Calculated properties

At the r2SCAN meta-GGA level, tetragonal Be₂SnSiP₄ (I4̄) shows a one-dimensional √⟨u²⟩ for Sn at 0 K of 3.6 pm and a one-dimensional √⟨u²⟩ for Sn at 300 K of 7.6 pm.